{"compound": "TaMoS4", "space_group": "Pc", "system": "sheet, 2 layers", "method": "r2SCAN+SOC", "work function [eV]": 6.14}